DFT results

Compound  Space group  System  Theory  Cubic anharmonicity of the forces at classical thermal amplitudes as a percentage of the harmonic term  100 × τ_4ph⁻¹/τ_total⁻¹ for heat-carrying modes  Coherences' conductivity κC as a percentage of total lattice thermal conductivity
SrBiVO₅  P1̄, #2  absolute temperature 300 K  r²SCAN  15  11  11
CoMn₃O₈  R3̄m, #166  absolute temperature 300 K  r2SCAN+U+rVV10  13  3  1
ordered TiGe₀.₇₅Si₀.₂₅  P2₁/m, #11  absolute temperature 600 K  r²SCAN  19  6  7
LiInRh4O8  F-43m  at 600 K  r²SCAN  21  9  3
TbB₃O₆  Pbcn, #60  absolute temperature 300 K  r²SCAN  12  7  9
Ca4GeSe5  I4  at 300 K  r2SCAN+rVV10  20  21  15
Ba₃MnUS₆  R3̄c, #167  absolute temperature 600 K  r2SCAN+rVV10  25  7  22
perovskite TmVO₃  -  absolute temperature 600 K  r2SCAN+U  21  13  21
BaNbSbO₆  P3̄1c, #163  absolute temperature 300 K  r²SCAN  14  8  8
NiBr₂  R3̄m, #166  absolute temperature 300 K  r2SCAN+U+rVV10  19  9  1
AgFeO₂  C2/c, #15  absolute temperature 600 K  r2SCAN+U  28  19  13
ordered Hg₀.₅Zn₀.₅S  Pna2₁, #33  absolute temperature 300 K  r²SCAN  24  26  9
InGeNbO6  P42nm  at 600 K  r²SCAN  19  8  17
Mg₂MnN₂  C2/m, #12  absolute temperature 600 K  r²SCAN  22  14  7
NaCrGe₂O₆  C2/c, #15  absolute temperature 600 K  r2SCAN+U  22  24  31
monoclinic Ga₂Se₃  -  absolute temperature 300 K  r²SCAN  18  10  2